DFT results

compound  symmetry  case  functional  remark  result
TaCrP  P31m, #157  neutral Cr-site vacancy (V_Cr), 27-atom simulation cell, with respect to the elemental phases  r2SCAN meta-GGA  doubtful  defect formation energy 0.60 eV
Sr2MgZn  -  thin (110)-oriented layer, roughly 8 Å in thickness, outermost Mg sites occupied by In  HSE06 hybrid DFT  -  computed energy gap 0.00 eV
HfZr3Sb2P2  P3m1, #156  (11-20) slab, 7.6 Å thin film  r2SCAN meta-GGA  -  electronic DOS in a window of about ±0.2 eV centered on the Fermi energy 0.540 states/eV per atom
TlCrOsO6  P312, #149  (11-20) slab, 5.1 Å thin film  HISS  -  E_vac − E_VBM 7.92 eV